Calculated properties

Calculations on a surface Cu atom (bonded to H and 9 Cu; level with the adsorbate-free surface's top heavy atom; one of 2 alike) beside the adsorbed product of the step AlHMe2 → AlMe2* + H* on bare Cu(111) (coverage 1.14 per nm²) with RPBE ΔSCF on r²SCAN+rVV10 geometries (remark: its lab check passed, but had no case like this; the product may have lower forms) yield a binding energy of the Cu 2p3/2 photoemission line (zero at the Fermi level, calibrated using one measured line) of 932.70 eV and a ΔBE(Cu 2p3/2) vs. the substrate peak of -0.11 eV.